Relaxed structures from a DFT study of the recoil ejection of Hf from the surface of a rearranged form of bare monoclinic HfO2(001), then modified (O replaced by 2 F: 2.8 per nm²)

They can include metastable forms, forms that only their symmetry keeps from distorting, and reference structures, such as a clean host or a free molecule. Many lattices were held, and may come from another functional. Learned potentials proposed many of the starting structures, and made any amorphous part.

A slab (6 F, 32 Hf and 61 O atoms), relaxed in r2SCAN with the first 24 atoms held:
99
Lattice="10.179 0 0 0 10.3684 0 0 0 24.3" pbc="T T F"
O 4.043 3.686 2
O 9.132 3.686 2
O 4.043 8.87 2
O 9.132 8.87 2
O 1.29 1.035 2.263
O 6.38 1.035 2.263
O 1.29 6.219 2.263
O 6.38 6.219 2.263
Hf 2.806 4.949 2.895
Hf 7.896 4.949 2.895
Hf 2.806 10.133 2.895
Hf 7.896 10.133 2.895
Hf 0.106 2.399 3.099
Hf 5.196 2.399 3.099
Hf 0.106 7.583 3.099
Hf 5.196 7.583 3.099
O 1.55 3.67 3.667
O 6.64 3.67 3.667
O 1.55 8.854 3.667
O 6.64 8.854 3.667
O 3.633 1.3 3.998
O 8.723 1.3 3.998
O 3.633 6.484 3.998
O 8.723 6.484 3.998
O 3.922 3.98 4.571
O 9.011 3.973 4.572
O 3.919 9.162 4.598
O 9.004 9.167 4.589
O 0.858 1.609 5.004
O 5.956 1.596 4.998
O 0.865 6.796 4.997
O 5.953 6.794 4.992
Hf 2.48 2.8 5.444
Hf 7.568 2.8 5.456
Hf 2.47 7.995 5.472
Hf 7.552 8.001 5.463
Hf 4.751 0.227 5.837
Hf 9.837 0.228 5.833
Hf 4.735 5.424 5.813
Hf 9.847 5.403 5.808
O 1.25 4.173 6.265
O 6.324 4.18 6.26
O 1.256 9.386 6.274
O 6.314 9.351 6.318
O 3.186 1.298 6.721
O 8.261 1.28 6.735
O 3.178 6.478 6.717
O 8.275 6.474 6.705
O 3.61 3.836 7.13
O 8.699 3.809 7.133
O 3.599 9.015 7.208
O 8.666 9.007 7.163
O 0.421 0.959 7.707
O 5.534 1 7.685
O 0.431 6.138 7.67
O 5.538 6.192 7.672
Hf 7.171 4.951 8.026
Hf 2.061 4.928 8.062
Hf 2.059 10.131 8.095
Hf 7.162 10.159 8.098
Hf 4.323 2.42 8.459
Hf 9.438 2.397 8.518
Hf 9.387 7.54 8.455
Hf 4.367 7.578 8.529
O 0.86 3.558 8.929
O 5.936 3.608 8.928
O 0.811 8.739 8.86
O 5.892 8.858 9.018
O 2.799 1.319 9.335
O 2.792 6.438 9.348
O 7.887 6.405 9.314
O 7.851 1.314 9.408
O 3.196 3.929 9.715
O 8.277 3.929 9.685
O 3.11 9.131 9.837
O 8.29 9.108 9.763
O 0.016 6.756 10.346
O 0.054 1.635 10.429
O 5.195 1.651 10.363
O 5.134 6.819 10.4
Hf 6.806 2.83 10.67
Hf 1.554 7.977 10.733
Hf 1.746 2.743 10.797
Hf 6.614 8.168 10.946
Hf 3.943 0.253 10.998
Hf 3.735 5.514 11.017
Hf 8.782 5.496 11.005
Hf 9.116 0.056 11.06
F 0.259 4.198 11.503
F 5.369 4.207 11.479
O 0.499 9.396 11.595
O 5.261 9.372 11.746
O 2.634 1.362 11.917
F 7.799 1.484 11.93
O 7.62 6.73 11.901
O 2.648 6.848 11.924
F 7.772 3.993 12.113
F 2.698 4.075 12.148
F 7.874 9.369 12.27
